Computed values

## tetragonal Co2 Sn1 Zr2(100) in P4/mbm, 3.5 Å film
LDA results
remark: doubtful: it includes the strain energy of another functional's geometry
surface energy σ: 2.02 J/m2